DFT results

Calculations on MnCoGe2 in C2/m with MACE-MPA-0 (machine-learned potential) yield a bulk modulus B of 94 GPa.
Calculations on SbI3Cl2F6 in P-1, No. 2 with LDA yield a bulk modulus B of 24 GPa.
Calculations on YScN2 in C2, No. 5 with PBE yield a bulk modulus B of 174 GPa.
With MACE-MPA-0 (machine-learned potential), we obtain for AlNbO4 in Pbcn a bulk modulus B of 208 GPa.
Calculations on Y4In4AlGaN10 in P2/m with SevenNet-0+D3(BJ) (machine-learned potential) yield a bulk modulus B of 163 GPa.
With SevenNet-0 (machine-learned potential), we obtain for Pb3ZrBa4O12 in Im-3m, No. 229 a bulk modulus B of 107 GPa.
With SevenNet-0 (machine-learned potential), we obtain for Zn3Be3S4Se2 in Cm, No. 8 a bulk modulus B of 72 GPa.
With PBE, we obtain for Ti3Co2NiSi3 in Amm2 a bulk modulus B of 182 GPa.
With MACE-MPA-0 (machine-learned potential), we obtain for NiTiSi4 in P4/mmm, No. 123 a bulk modulus B of 135 GPa.
With MACE-MPA-0 (machine-learned potential), we obtain for Mn2CaSe4 in Fd-3m, No. 227 (remark: not the ground state) a bulk modulus B of 60 GPa.
With EAM (force field), we obtain for Mo2WTa3 in Amm2, No. 38 a bulk modulus B of 235 GPa.
With MACE-MPA-0 (machine-learned potential), we obtain for TaNb3O10 in Pm a bulk modulus B of 37 GPa.